First-principles data

4H-SiC (P63mc) with In on 2.78% of the C sites (1.3×10²¹ cm⁻³) (periodic array of neutral dopants, site beside 4 Si (hexagonal), at the undoped r2SCAN lattice, site symmetry 3m, no spin-orbit coupling) was studied in TASK on r²SCAN geometries (remark: not checked against measurements; another form is close in energy, and other methods may prefer it), where its theoretical mean energy of the third-lowest majority-spin impurity band in the gap (above the valence band edge) equals 1.92 eV, its theoretical bottom of the third-lowest majority-spin impurity band in the gap (above the valence band edge) equals 1.54 eV, its theoretical top of the third-lowest majority-spin impurity band in the gap (above the valence band edge) equals 2.22 eV, its filling of the third-lowest majority-spin impurity band in the gap equals 88 %, its share on In of the third-lowest majority-spin impurity band in the gap equals 31 % and its share on In's neighbors of the third-lowest majority-spin impurity band in the gap equals 25 %. Within PBEsol + dilute-defect thermodynamics, interstitial Ca in CaSi in Cmcm (remark: not checked against measurements) is found to have a low-temperature effective formation energy at exact stoichiometry of 3.54 eV.